With r2SCAN+rVV10 shifted to the HSE06 gap, we obtain for GaCa₂SbSe₅ (Cmc2₁) a refractive index n_a at 589 nm of 3.64, a RI at 589 nm (along b) of 3.40 and a refractive index along the c axis at 589 nm of 3.59.
With r2SCAN+U+rVV10 shifted to the HSE06 gap, we obtain for Fe₂AcCl₈ (P-1) a refractive index at 589 nm for light polarized at 55° to b of 1.89, a n (λ = 589 nm, E at 8° to c) of 1.95 and a refractive index at 589 nm for light polarized at 36° to b of 1.98.
Calculations on CrTeI (P3m1) with r2SCAN+rVV10 shifted to the HSE06 gap yield a n(E ⊥ c) at 589 nm of 3.84 and a refractive index along the c axis at 589 nm of 3.01.
With r2SCAN+rVV10 shifted to the HSE06 gap, we obtain for C26H24CoN10O4S4 (P-1) a refractive index at 589 nm for light polarized at 45° to b of 1.66, a refractive index at 589 nm in a direction 24° from the a axis of 2.02 and a n (λ = 589 nm, E at 23° to c) of 2.41.
With r2SCAN+rVV10 shifted to the HSE06 gap, we obtain for AgNa₄At₅ (R-3m) a n(E ⊥ c) at 589 nm of 2.22 and a refractive index along the c axis at 589 nm of 2.20.
Calculations on Sr2La2MgMnO8 (P4/mmm) with r2SCAN+U shifted to the HSE06 gap yield a n(E ⊥ c) at 589 nm of 2.33 and a refractive index along the c axis at 589 nm of 2.36.
Calculations on plutonium(III) oxysulfide (Pu₂O₂S) (P-3m1) with r2SCAN shifted to the HSE06 gap yield a n(E ⊥ c) at 589 nm of 2.95 and a refractive index along the c axis at 589 nm of 3.25.
With r2SCAN+rVV10 shifted to the HSE06 gap, we obtain for Tl₂KCsTe₂ (P-3m1) a n(E ⊥ c) at 589 nm of 3.47 and a refractive index along the c axis at 589 nm of 3.22.
With r2SCAN+U+rVV10 shifted to the HSE06 gap, we obtain for CrTl₃Rb₃Cl₈ (C2/m) a n (λ = 589 nm, E at 54° to c) of 1.70, a refractive index at 589 nm in a direction 19° from the a axis of 1.73 and a RI at 589 nm (along b) of 1.74.
Calculations on CaCuMg14O16 (P4/mmm) with r2SCAN shifted to the HSE06 gap yield a n(E ⊥ c) at 589 nm of 1.70 and a refractive index along the c axis at 589 nm of 2.08.
Calculations on C10H4N2S6 (P-1) with r2SCAN+rVV10 shifted to the HSE06 gap yield a refractive index at 589 nm for light polarized at 24° to b of 1.67, a refractive index at 589 nm in a direction 6° from the a axis of 2.31 and a n (λ = 589 nm, E at 29° to c) of 2.48.
With r2SCAN+rVV10 shifted to the HSE06 gap, we obtain for Sr₆PN₂I₃ (C2/m) a refractive index n_a at 589 nm of 2.42, a RI at 589 nm (along b) of 2.42 and an index of refraction at 589 nm for light polarized perpendicular to the ab-plane of 2.44.
Calculations on ReBa₂RbO₆ (P2₁/c) with r2SCAN shifted to the HSE06 gap yield a n (λ = 589 nm, E at 7° to c) of 2.14, a RI at 589 nm (along b) of 2.17 and a refractive index nearly perpendicular to (100) at a wavelength of 589 nm of 2.17.
Calculations on BiCe₃Rb₄S₈ (R-3m) with r2SCAN+rVV10 shifted to the HSE06 gap yield a n(E ⊥ c) at 589 nm of 2.17 and a refractive index along the c axis at 589 nm of 2.05.
Calculations on CdUMoO6 (P42nm) with r2SCAN+U shifted to the HSE06 gap yield a n(E ⊥ c) at 589 nm of 2.97 and a refractive index along the c axis at 589 nm of 2.92.
With r2SCAN+rVV10 shifted to the HSE06 gap, we obtain for C10H18O7 (P21) a n (λ = 589 nm, E at 16° to c) of 1.55, a RI at 589 nm (along b) of 1.57 and a refractive index at 589 nm in a direction 15° from the a axis of 1.58.
Calculations on C₂H₉GeNO (Pnma) with r2SCAN+rVV10 shifted to the HSE06 gap yield a refractive index n_a at 589 nm of 1.62, a RI at 589 nm (along b) of 1.60 and a refractive index along the c axis at 589 nm of 1.66.
Calculations on CrSc₂SbO₈ (Cmmm) with r2SCAN+U shifted to the HSE06 gap yield a refractive index n_a at 589 nm of 3.59, a RI at 589 nm (along b) of 2.49 and a refractive index along the c axis at 589 nm of 2.77.
With r2SCAN shifted to the HSE06 gap, we obtain for Au₂Na₃KP₂ (Pm) a RI at 589 nm (along b) of 3.06, a n (λ = 589 nm, E at 34° to c) of 2.73 and a refractive index at 589 nm in a direction 48° from the a axis of 3.73.
Calculations on Ag₅YTe₄ (Immm) with r2SCAN+rVV10 shifted to the HSE06 gap yield a refractive index n_a at 589 nm of 3.28, a RI at 589 nm (along b) of 3.97 and a refractive index along the c axis at 589 nm of 3.63.
Calculations on CrCuSrS₃ (P2₁/m) with r2SCAN shifted to the HSE06 gap yield a refractive index at 589 nm in a direction 23° from the a axis of 2.86, a RI at 589 nm (along b) of 3.07 and a n (λ = 589 nm, E at 40° to c) of 3.31.
With r2SCAN+rVV10 shifted to the HSE06 gap, we obtain for (H3O)NO3·2H2O (P212121) a refractive index n_a at 589 nm of 1.44, a RI at 589 nm (along b) of 1.60 and a refractive index along the c axis at 589 nm of 1.61.
With r2SCAN+U shifted to the HSE06 gap, we obtain for Sn₂MnF₁₁ (C2) a RI at 589 nm (along b) of 1.54, a refractive index at 589 nm in a direction 14° from the a axis of 1.57 and a n (λ = 589 nm, E at 27° to c) of 1.61.
With r2SCAN+rVV10 shifted to the HSE06 gap, we obtain for Re₂SCl₈ (C2/m) a refractive index at 589 nm in a direction 26° from the a axis of 2.50, a RI at 589 nm (along b) of 2.66 and a n (λ = 589 nm, E at 27° to c) of 4.44.